* aqueous Si(OH)2F-OSiH3 + HF reaction (Si–O cleavage, SiO2 cluster model), 6 extra explicit H2O, [etchant] = 1 M, associative pathway: B3LYP-D4/C-PCM (remark: this method missed its lab check) free energy difference at 25 °C between the two points that fix the ωB97M-V barrier (upper minus lower) 43.8 kJ mol⁻¹
* amorphous In-Ga oxide (In:Ga = 2:1), O atom (bonded to 3 In and 1 Ga at 1.94 to 2.27 Å), defect-free, quenched sample 3: HSE06 on r2SCAN geometries (remark: such values missed their lab check; a learned potential made the glass; the sign means little, as η is near 1) C_Q(¹⁷O) 2.06 MHz
* VC (space group No. 225), oxygen trapped by the carbon vacancy, O neighboring 6 V, incl. C vacancy formation, μ_O from O2(g), μ_C from pure C: r2SCAN+rVV10 on rescaled r2SCAN geometries (remark: not checked against measurements; run without spin, though r2SCAN would give the crystal moments) E_sol (no ZPE) -3.48 eV, heat of solution with the ZPE correction calculated in r2SCAN -3.47 eV
* wet-chemical oxidation by H2O2 of the Si-C bond of Si(OH)2F-CH2SiH3, a molecular cluster representing SiC or SiCO, in water, explicit solvation by 3 extra waters, 1 molar etchant, oxidation in more than one elementary step: PBE0-D3(BJ)/SMD//B3LYP-D4 (remark: this method missed its lab check) Gibbs energy of activation at 25 °C taken as the largest increase from the reactants or any preceding minimum 128.8 kJ mol⁻¹, base-10 logarithm of the per-bond Eyring rate in s⁻¹ at 25 °C and an etchant concentration of 1 mol L⁻¹ -9.8
* reaction of adsorbed Ni(CH2CHCH2)2 with adsorbed H to give adsorbed Ni(CH2CHCH2) and adsorbed CH3CHCH2 on Ni-terminated δ-Ni2Si(100), indexed with b < a < c: rev-vdW-DF2 (remark: this method puts whole depositions too far uphill) ΔE of reaction with adsorbates at infinite separation -0.56 eV
* amorphous oxide with a metal composition of In:Ga:Zn = 1:3:6, O atom (bonded to 1 Ga and 3 Zn at 1.85 to 2.08 Å), quenched sample no. 6, free of defects: r²SCAN (remark: such values missed their lab check; a learned potential made the glass) C_Q(¹⁷O) -4.02 MHz, η (EFG) 0.20
* bare (100) face of TiN, surface Ti atom (bonded to 5 N, and to S of the adsorbate; level with the adsorbate-free surface's top heavy atom; one of 2 alike) beside reacted SF4 (split into FS (on Ti) and 3 × F (on Ti)), surface coverage 0.86 nm⁻²: PBEsol ΔSCF on r2SCAN+rVV10 geometries (remark: its lab check passed, but had no case like this; its calibration, in a metal, may not carry over; other products may be lower) Ti 2p3/2 binding energy (referenced to the Fermi level, calibrated to one measured line) 454.94 eV
* the aqueous cleavage of the Ti-N bond of TiF3-NHTi(OH)3 (a cluster model of the oxidised surface of a nitride of Ti) by acid hydrolysis with H3O⁺, 3 further explicit waters, etchant at 1 mol/L, hydrolysis: PBE0-D3(BJ)/SMD//B3LYP-D4 (remark: this method missed its lab check; the metal has fewer neighbors than in many solids, so may react far more easily than its film; the metal may hold too few waters; ωB97M-V's barriers on metals are below measured ones; forms with a further bridge, which can be much lower, were left out) Gibbs energy of activation at 25 °C taken as the largest increase from the reactants or any preceding minimum 37.3 kJ mol⁻¹, base-10 logarithm of the per-bond Eyring rate in s⁻¹ at 25 °C and an etchant concentration of 1 mol L⁻¹ 6.3
* a Si dangling bond (backed by one Ge, one O and one Si) near the interface of HfO2/SiO2 on Si0.5Ge0.5(001) strained to Si, 0.4 Å into the Si0.5Ge0.5 from interface 4, the lower (001) face of Si0.5Ge0.5 against SiO2, total charge 0, reaction: Si-H + H2O → Si-OH + H2: HISS (remark: one path at one site in one model; the products have a lower arrangement; not checked against measurements) backward barrier 1.56 eV
* near-interface Ga vacancy, HfO2 on (0001) GaN, 6.1-Å depth in GaN relative to interface 1, (0001) (Ga-polar) GaN face adjoining HfO2, bonded to 4 N atoms: HSE06 (remark: one site in one model; the defect moves or rebonds away from this site; this method missed its lab check) energy of the +4/+3 transition level relative to the valence-band edge of GaN 0.30 eV, energy from the +4/+3 defect transition level up to the GaN CBM 2.91 eV, trap energy ET − EV for the +4/+3 transition, with respect to the a-HfO2 valence band 1.42 eV, EC − Et (+4/+3, a-HfO2) 4.13 eV, energy of the +3/0 transition level relative to the valence-band edge of GaN 1.03 eV, energy from the +3/0 defect transition level up to the GaN CBM 2.18 eV
* H in an interstitial position in amorphous In-Ga-Sn-Zn oxide (In:Ga:Sn:Zn = 2:1:1:2): HSE06 (relaxed in HSE06) (remark: a learned potential made the glass; not checked against measurements; some of its traps are shallow in r2SCAN, and may ionise in a larger cell) site-to-site standard deviation of the energy difference between the OH configuration with two adjacent trapped electrons and the hydride configuration (q = -1) 0.41 eV
* ZnO, N(O)–S(O) center, charge 0, spin 1/2, about Cs symmetry, nucleus: S with 4 Zn at 2.25 to 2.29 Å, part of the defect, 3.15 Å from the atom with the most spin: HSE06 ³³S NQCC -6.82 MHz, quadrupole asymmetry parameter 0.17, net spin within the atom's Voronoi cell 0.108 electrons, PAW-sphere s spin population of the atom 0.006 electrons, p-orbital spin population in the atom's PAW sphere 0.075 electrons
* reaction Ru(C6H6)(tmm)* → Ru(cyclo[CCHCHCHCHCH])(tmm)* + H* on Ru(0001) precovered with 7.5 NH per nm², 1.59 nm² cell, tmm: trimethylenemethane: harmonic transition-state theory on rev-vdW-DF2 (remark: this method missed its lab check on clean surfaces' barriers; the layer has a lower arrangement that the search missed; the barrier may be too high, as the path starts above the reactants' lowest state; may be too fast, as any rise to the separated fragments isn't counted) log10(kf/s⁻¹) at 200 °C 7.4, log10(kf/s⁻¹) at 300 °C 8.3, log10(kf/s⁻¹) at 400 °C 9.0
* RhSi (space group No. 62), Cu(Rh) defect, chemical potentials bounded by the elemental phases or spontaneous vacancy formation, competing compounds not considered: optB86b-vdW on r2SCAN geometries (remark: not checked against measurements) heat of solution of bulk copper at the Rh-rich limit 1.54 eV, heat of solution of bulk copper at the Si-rich limit -0.03 eV
* a-Ga-Zn-O (cation ratio Ga:Zn = 2:1), O atom (bonded to 2 Ga and 2 Zn; to 1 Ga and 2 Zn without the defect; 2.54 Å from the defect) at interstitial H (charge -1; as H on metal; nearest metals Ga at 1.6 Å, Zn at 2.5 Å, Zn at 3.0 Å, Zn at 3.1 Å and Zn at 3.2 Å): r²SCAN (remark: such values missed their lab check; a learned potential made the glass; usually not the lowest form at this charge) C_Q(¹⁷O) -3.48 MHz, η (EFG) 0.13
* ZnInGaO4 (space group No. 160), B(i) defect, ordered approximant, 1e20 defects/cc, each with charge +3, excl. free-carrier scattering, directional avg.: HSE06 (partly with r2SCAN force constants) + T-matrix and Boltzmann transport (remark: the same calculation in r2SCAN missed its lab check on dopants that give free carriers; the defect's scattering is probably a little low; the real, disordered material conducts heat much less well) lattice thermal conductivity at 300 K with a boundary scattering length of 20 nm 4.26 W m⁻¹ K⁻¹, lattice thermal conductivity at 300 K with a boundary scattering length of 100 nm 6.26 W m⁻¹ K⁻¹, lattice thermal conductivity at 300 K with a boundary scattering length of 1000 nm 9.39 W m⁻¹ K⁻¹
* HfCp(NMe2)3 adsorbed on bare RuO2(110), coverage 0.85 per nm², reacted: split into HfC6H18N3 (on O and Ru) and C5H5 (on Ru), 5 Hf-C bonds opened: rev-vdW-DF2 (remark: the same calculation in r2SCAN+rVV10 missed its lab check; other products may be lower) reactive adsorption energy relative to the gas-phase molecule (negative = exothermic) -4.98 eV
* Mg-substituted rocksalt BaO (2 Mg_Ba per 16-f.u. cell), one fully relaxed SQS supercell, Cm symmetry, apc ≤ bpc ≤ cpc: LDA (remark: not checked against measurements; the cell is polar, so this may be a frozen ferroelectric's response; includes local shifts around the defects) ionic polarization P_ion (nominal charges) 21.9 μC/cm2
* GaN, Sn(Ga)–H(i) center, lowest-energy structure taken separately for each charge: r²SCAN (remark: the pair may not be bound; not checked against measurements) ΔV_rel (q = +2, EF = EV) 12.0 Å³, V_rel (q = +2, EF = CBM) 23.4 Å³, gradient of formation energy against tensile biaxial strain, (001) plane, charge +2, p-type limit (EF at VBM) -273 meV/%, strain derivative of the defect formation energy for uniaxial stress along [100] (tensile strain positive), charge state +2, EF at the VBM, minimum over defect orientations -123 meV/%, formation energy change per unit tensile strain under [100] uniaxial stress, highest value over orientations, q = +2, EF at the valence band maximum -72 meV/%
* amorphous oxide with a metal composition of In:Ga:Zn = 10:1:1, O atom (bonded to 4 In; to 3 In without the defect; 3.27 Å from the defect) at an O vacancy (charge 0; the missing O was bonded to 2 In and 1 Ga; nearest metals In at 1.7 Å, Ga at 1.8 Å, In at 2.6 Å, Zn at 3.7 Å and Ga at 3.8 Å): HSE06 on r2SCAN geometries (remark: such values missed their lab check; a learned potential made the glass) C_Q(¹⁷O) 5.93 MHz
* dissociation of adsorbed H2 into 2 adsorbed H atoms on Mo(110) at an EtCp coverage of 2.3 nm⁻², slab area 1.75 × 10⁻¹⁴ cm² per cell: optB88-vdW//rev-vdW-DF2 (remark: the same calculation in rev-vdW-DF2 missed its lab check on clean surfaces' barriers; the saddle has no imaginary mode on a rigid slab; the saddle is mainly another motion than the bond's breaking; the clean surface's cell may differ in width) change in apparent activation energy relative to the clean surface, both measured from the gas phase 0.17 eV
* vacant N site with H introduced at the defect near the boundary between Si3N4 and (001)-oriented Si, at a depth of 2.1 Å in amorphous Si3N4 from interface 1: TASK (remark: one site in one model; one charge is only metastable; includes a wider rearrangement of the stack; the defect moves or rebonds away from this site; the same calculation in HSE06 missed its lab check) thermodynamic charge-state transition energy (+1/0) from the top of the silicon valence band -2.75 eV, thermodynamic charge-state transition energy (0/-1) from the top of the silicon valence band 2.17 eV
* gaseous VEt4, name: tetraethylvanadium: binary-encounter-Bethe (BEB) theory on G0W0 levels//ωB97X-D3(BJ) (remark: not checked against measurements) maximum total ionisation cross section by electron impact 30.3 Å², electron energy E_max at peak ionization cross section 71 eV
* B(CH3)(OH)2 + H2O → B(OH)3 + CH4 (gas-phase protonolysis): ωB97M-V//ωB97X-D3(BJ) (remark: this method missed its lab check on activation energies) ΔH‡(298 K) relative to separated reactants on the singlet surface 146.8 kJ mol⁻¹
* zinc-blende InP (space group F-43m), interstitial Zr, in the lowest form on its migration path: r²SCAN (remark: this method missed its lab check) elastic dipole P at charge +4, Fermi level at the valence band maximum, with Pij = P δij (positive for expansion of the host) 16.5 eV
* B-O bond-breaking reaction in wet etching of borosilicate glass (modeled as a B(OH)2-OSi(OH)3 cluster) by aqueous HF2⁻, 4 extra explicit H2O, [etchant] = 1 M, associative pathway: r2SCAN-D4/SMD//B3LYP-D4 (remark: this method missed its lab check; the change with temperature is unreliable) base-10 logarithm of the per-bond Eyring rate in s⁻¹ at 80 °C and an etchant concentration of 1 mol L⁻¹ 7.6
* bare W(110), C atom (in C2H6N; bonded to 3 H and N; one of 4 alike) of the adsorbed product of the step Ti(NMe2)3* → Ti(NMe2)2* + NMe2* (earlier: Ti(NMe2)4 dissociates at its bond to NMe2), coverage 0.88 per nm²: PBEsol ΔSCF on r2SCAN+rVV10 geometries (remark: its lab check passed, but had no case like this; the product may have lower forms) C 1s binding energy (referenced to the Fermi level, calibrated to one measured line) 285.33 eV
* the aqueous cleavage of the Si-O bond of Si(CH3)(OH)2-OSi(OH)3 (a cluster model of a low-k organosilicate) by H2F3⁻, 3 further explicit waters, etchant at 1 mol/L, associative path: LC-ωPBE-D3(BJ)/SMD//B3LYP-D4 (remark: this method missed its lab check) ΔGRC relative to isolated reactants (T = 25 °C) 4.9 kJ mol⁻¹, ΔG‡(TS1) relative to separated reactants (Si–F formation + 2 H transfers, 25 °C) 67.1 kJ mol⁻¹, free-energy difference at 25 °C (first intermediate, an adduct, minus separated reactants) 54.7 kJ mol⁻¹, relative Gibbs energy of the adduct INT2 (25 °C, separated reactants as zero) 51.1 kJ mol⁻¹, free energy of the third transition state (Si-O bond breaking) with respect to the isolated reactants at 25 °C 56.9 kJ mol⁻¹, free energy of the product complex with respect to the isolated reactants at 25 °C 1.6 kJ mol⁻¹
* GaAs(110) with coadsorbed OH and H, one on each first-layer Ga and As atom, respectively, surface O atom (bonded to Ga, and to Zn of the adsorbate; 0.1 Å above the adsorbate-free surface's top heavy atom) beside the adsorbed product of the step O-H* + ZnEt2 → O-ZnEt* + C2H6, surface coverage 0.74 nm⁻²: r2SCAN+rVV10 (remark: the surface is metastable, as it has a lower form; the product may have lower forms) interatomic distance between bonded O and Ga atoms 1.76 Å, O–Zn bond length to the adsorbate 1.81 Å
* an O vacancy with added NH near the interface of SiO2 on the polar faces of 4H-SiC, 0.7 Å into the amorphous SiO2 from interface 2, the C face, (000-1), of 4H-SiC against SiO2: r²SCAN (remark: one site in one model; a metastable level in HSE06; its rebonding leaves an atom further out short of a bond; the same calculation in HSE06 missed its lab check) (-1/-2) charge transition level above the VBM of 4H-SiC 2.60 eV
* 4H-SiC, Zn(Si) defect, 4H host, 1 × 10^20 cm^-3 spin-1/2 defects of charge -1 on hexagonal silicon sites, scattering by free electrons and holes omitted: PBEsol (partly with r2SCAN force constants) + T-matrix and Boltzmann transport (remark: the same calculation in r2SCAN missed its lab check on dopants that give free carriers; leaves out scattering by the defect's spin or reorientation; rough, as its electronic state depends on the k-points; sensitive to a small gap between the defect's levels) ⟨τph-def⁻¹⟩ at 2 THz (mass difference only) 0.16 ns⁻¹, ⟨τph-def⁻¹⟩ at 3 THz (mass difference only) 1.0 ns⁻¹, ⟨τph-def⁻¹⟩ at 4 THz (mass difference only) 4.5 ns⁻¹, ⟨τph-def⁻¹⟩ at 6 THz (mass difference only) 78 ns⁻¹, ⟨τph-def⁻¹⟩ at 8 THz (mass difference only) 94 ns⁻¹, ⟨τph-def⁻¹⟩ at 12 THz (mass difference only) 48 ns⁻¹
* Re-doped 2H-WSe2 (P63/mmc) with 3.12% of W sites substituted (5.0×10²⁰ cm⁻³), bulk layered host, neutral dopants in periodic supercell geometry, lattice held at undoped r2SCAN+rVV10 values, site sym. mm2, w/o SOC: LAK on r2SCAN+rVV10 geometries (remark: not checked against measurements; another form is close in energy, and other methods may prefer it) doping-induced shift of the lowest majority-spin CBM sublevel -0.539 eV, lowest majority-spin CBM sublevel spectral weight 13 %, doping-induced shift of the second-lowest sublevel of the split conduction band edge (majority spin) 0.008 eV, majority-spin spectral weight of the second-lowest level of the split bottom of the conduction band 49 %, energy shift with doping of the third-lowest level split from the conduction band edge (majority spin) 0.092 eV, spectral weight of the third-lowest CBM-derived level (majority spin) 36 %